Computed values

With DFT-r2SCAN, we obtain for the W-W pair (W on Cu's site) in cubic Cu (Fm$\bar{3}$m) (108-atom host supercell) (remark: not checked against measurements; the interaction reaches far, so further shells and periodic images may matter; only an order of magnitude, with no vibrational entropy) a log10 of the equilibrium pairing constant (the pairs' concentration over the product of the lone atoms', all per host atom, in dilute solution at 100 °C) of 15.0 and a log10 of the equilibrium pairing constant (the pairs' concentration over the product of the lone atoms', all per host atom, in dilute solution at 400 °C) of 8.7.
Calculations on the H-O pair (interstitial H and interstitial O) in cubic Mo (Im$\bar{3}$m) (108-atom host supercell) with DFT-r2SCAN (remark: not checked against measurements; only an order of magnitude, with no vibrational entropy) yield a log10 of the equilibrium pairing constant (the pairs' concentration over the product of the lone atoms', all per host atom, in dilute solution at 100 °C) of 2.9 and a log10 of the equilibrium pairing constant (the pairs' concentration over the product of the lone atoms', all per host atom, in dilute solution at 400 °C) of 1.9.
Calculations on the C-S pair (interstitial C and S on Ru's site) in Ru (P63/mmc) (96-site supercell) with DFT-r2SCAN (remark: not checked against measurements; the interaction reaches far, so further shells and periodic images may matter; only an order of magnitude, with no vibrational entropy) yield a log10 of the equilibrium pairing constant (the pairs' concentration over the product of the lone atoms', all per host atom, in dilute solution at 100 °C) of 8.3 and a log10 of the equilibrium pairing constant (the pairs' concentration over the product of the lone atoms', all per host atom, in dilute solution at 400 °C) of 4.8.
With PBEsol on rescaled r2SCAN geometries, we obtain for the Mn-O pair (Mn on Rh's site and interstitial O) in Rh (Fm-3m) (108-site supercell) (remark: not checked against measurements; only an order of magnitude, with no vibrational entropy) a log10 of the equilibrium pairing constant (the pairs' concentration over the product of the lone atoms', all per host atom, in dilute solution at 100 °C) of 11.5 and a log10 of the equilibrium pairing constant (the pairs' concentration over the product of the lone atoms', all per host atom, in dilute solution at 400 °C) of 6.7.